Calculated properties

Calculations on a neutral Si vacancy (10-fold site) in ZrTiGeSi3 in C2221 (36-atom cell, from the pure elements) with AM05 (remark: doubtful: it includes the strain energy of another functional's geometry) yield a formation energy of 2.29 eV.